DFT results

Hf3ZrSe4Te4, sheet, +3% biaxial strain in its plane by DFT-HSE06 (remark: doubtful) => EA 4.55 eV
GeSb2Te4, sheet by DFT-PBE (remark: doubtful) => EA 4.82 eV
Sb2Te3, sheet, +3% biaxial strain in its plane by DFT-PBE => EA 4.77 eV
Ge4NH4Br, sheet by DFT-PBE (remark: doubtful) => EA 3.14 eV
HfTiS2Se2, sheet, +2% biaxial strain in its plane by MS2 => EA 5.51 eV
lead(II) selenide, atomically thin sheet by LAK => EA 2.64 eV
ordered Ge₀.₅Sn₀.₅S₀.₅Se₁.₅, atomically thin sheet, in the unit cell of TiSnSSe₃ by r2SCAN+SOC (remark: doubtful) => EA 5.74 eV
yttrium(III) iodide, atomically thin sheet by DFT-PBE => EA 3.48 eV
stannous oxide, atomically thin sheet by TPSS => EA 2.68 eV
BiSb3Se2Te4, sheet, +0.8% uniaxial strain in its plane, at right angles to a shortest lattice vector by DFT-PBE => EA 4.35 eV
PtSnS₃Se, atomically thin sheet by DFT (LDA) (remark: doubtful) => EA 5.14 eV
ZrNCl, sheet, -0.75% uniaxial strain in its plane, at right angles to a shortest lattice vector by DFT-r2SCAN => EA 4.73 eV